| Compound | Symmetry | System | Theory | Result |
|---|---|---|---|---|
| Sr2NiGe2Si | Fddd, orthorhombic | - | GGA-PBE | length of lattice vector a 8.321 Å; b-axis lattice constant 14.42 Å; cell parameter along the c axis 18.76 Å |
| NaLiMn3O6 | C2, monoclinic | +2% uniaxial strain along [100] | GGA-PBEsol | length of lattice vector a 5.413 Å; b-axis lattice constant 8.393 Å; cell parameter along the c axis 5.503 Å; ρ_calc 4.144 g/cm^3; mean nearest-neighbour distance 1.952 Å; minimum first-shell distance around Mn 1.876 Å |